DFT results

According to r2SCAN + harmonic transition-state theory, an O₂Si≡Si• centre near the SiO₂/Si(001) interface, model 2 (0.9 Å into the amorphous SiO2 from interface 1, total charge 0, reaction: Si-H + NH3 → Si-NH2 + H2) (remark: one path at one site in one model; only H's modes are counted; no tunnelling; not checked against measurements) has a kinetic isotope effect on the forward rate, hydrogen over deuterium (at 125 °C) of 4.9, a kinetic isotope effect on the forward rate, hydrogen over deuterium (at 400 °C) of 2.7, a kinetic isotope effect on the reverse rate, hydrogen over deuterium (at 125 °C) of 2.4 and a kinetic isotope effect on the reverse rate, hydrogen over deuterium (at 400 °C) of 2.1.